Computed values

Compound; System; Theory; Remark; Estimated residual outward kinetic energy of Al after escape, for a recoil energy of 8.59 eV [eV]; Estimated residual outward kinetic energy of Al after escape, for a recoil energy of 9.062 eV [eV]; est. post-escape outward K.E. of AlO (recoil energy 10.58 eV) [eV]
(110)-oriented aluminum with 2.2 × 10¹⁴ oxygen atoms/cm² added to its bare surface; recoil ejection of AlO from the surface, collective kick of the AlO unit (shared ligands in) along the surface normal, outward, 6 Al–Al, 1 Al–O and 2 O–Al bonds to the surface, Al at −1.29 Å relative to the highest atom, 0.90 nm² cell, 0 K; r2SCAN molecular dynamics; not checked against measurements; 0.21; 0.17; 2.14